DFT results

With r2SCAN+rVV10, we obtain for Cs2PdPt2S4 (No. 69) (species: O2) an energy given off on taking up O2 of 4.94 eV per molecule and a mass that the first step takes up as O2 of 4.8 %.